Computed values

amorphous indium gallium zinc oxide with an atomic ratio of In:Ga:Zn = 10:1:1, O atom (bonded to 3 In and 1 Zn; 2.46 Å from the defect) at an O vacancy (charge +2; the missing O was bonded to 3 In and 1 Zn; nearest metals In at 2.0 Å, Zn at 2.2 Å, In at 2.2 Å, In at 2.9 Å and Zn at 3.1 Å) by LAK on r2SCAN geometries (remark: such values missed their lab check; a learned potential made the glass; includes a lasting rearrangement of the glass) → electric quadrupole coupling constant C_Q of the O-17 nucleus 3.19 MHz
conversion of HfF4* and H* to HfF3* and HF* on the Si-terminated (210) facet of HfSi (unit cell with b < c < a) by rev-vdW-DF2 (remark: this method puts whole depositions too far uphill) → reaction energy with each species adsorbed separately 1.79 eV
1L Ga2S2Se (α-In2Se3 prototype, bottom→top S-Ga-S-Ga-Se), AbCaB form (two octahedral metals, centred middle anion) strained to the polar lattice, vs. polar form with the bottom metal fourfold by r2SCAN+rVV10 (remark: not checked against measurements) → relative energy with respect to the polar structure 532.78 meV per 5-atom cell
gas-phase abstraction reaction of GeH4 with NH2 to give GeH3 and NH3 by ωB97X-D3(BJ) → distance between the newly bonded N and H atoms in the second product 1.01 Å, BO_Mayer(N–H) of the new bond in product 2 1.00, N Hirshfeld charge (product 2) -0.33 e
tetragonal rutile SnO2, substitutional N impurity at the O site adjacent to a substitutional Ga impurity at the Sn site, charge -1, spin 1/2, about C2v symmetry, nucleus: Ga with 5 O at 1.98 to 2.04 Å and 1 N at 2.03 Å, part of the defect, 2.03 Å from the atom with the most spin by DD-PBE0 on HSE06 geometries → atomic spin population (Voronoi partitioning) -0.006 electrons
the gas-phase insertion SiH(CH3)3 + GeH2 → CH3Si(CH3)2GeH3 by ωB97M-V//ωB97X-D3(BJ) → H(products) − H(reactants) at 298 K -165.7 kJ/mol, reaction Gibbs free energy (T = 100 °C, p = 1 bar) -109.6 kJ/mol, reaction Gibbs free energy (T = 200 °C, p = 1 bar) -94.3 kJ/mol, reaction Gibbs free energy (T = 300 °C, p = 1 bar) -79.1 kJ/mol, reaction Gibbs free energy (T = 400 °C, p = 1 bar) -64.0 kJ/mol
NiSi (Pnma), Bi migration by the vacancy mechanism, on Si's site, paired with a vacancy of Si, axes b < a < c, rich limits set by the pure elements or spontaneous vacancies, ignoring other compounds by PBEsol on r2SCAN geometries (remark: the same calculation in r2SCAN missed its lab check; diffusion in real samples may be far faster) → activation energy for diffusion including vacancy formation in the nickel-rich limit 1.79 eV, activation energy for diffusion including vacancy formation in the silicon-rich limit 2.97 eV
hexagonal La2O3, substitutional Zr impurity at the La site adjacent to a substitutional Hf impurity at the La site, net charge +2, at the O lattice position having 4 La atoms 2.37 to 2.45 Å away by r2SCAN (remark: such values missed their lab check) → initial-state O 1s core-level binding energy shift relative to the pristine crystal for an atom 1.3 Å from the defect center 0.37 eV, initial-state O 1s core-level binding energy shift relative to the pristine crystal for an atom 1.8 Å from the defect center 0.53 eV, initial-state contribution to the O 1s XPS binding-energy shift from the pristine crystal, averaged over 2 atoms 2.6 Å from the defect centre 0.36 eV, initial-state contribution to the O 1s XPS binding-energy shift from the pristine crystal, averaged over 2 atoms 3.1 Å from the defect centre 0.59 eV, initial-state O 1s core-level binding energy shift relative to the pristine crystal for an atom 3.5 Å from the defect center -0.07 eV, initial-state contribution to the O 1s XPS binding-energy shift from the pristine crystal, averaged over 2 atoms 3.9 Å from the defect centre 0.49 eV